First-principles data

TaOI3(21-30) surface (P63/mcm, No. 193)
functional: r²SCAN+rVV10
surface formation energy: 0.1 J m⁻²

BeMgS2(010) surface (Pna21, No. 33)
functional: r²SCAN
surface formation energy: 0.6 J m⁻²

Au2Ag2Ta3(001) surface (I4/mmm, No. 139)
functional: r²SCAN
surface formation energy: 1.1 J m⁻²

LiCaMgSiN3 (C2/m), (11-1) surface
functional: r²SCAN
surface formation energy: 1.3 J m⁻²

BiSnMo2W15V5(001) surface (I4mm, No. 107)
functional: r²SCAN
surface formation energy: 0.2 J m⁻²

Sb3TeSe3(211) surface (I-43m, No. 217)
functional: r²SCAN+rVV10
surface formation energy: 0.3 J m⁻²

VTiO4(101) surface (Pmma, No. 51)
functional: r²SCAN+rVV10
surface formation energy: 0.8 J m⁻²

In4Pt9Sc(0001) surface (P63/mmc, No. 194)
functional: r²SCAN
surface formation energy: 1.3 J m⁻²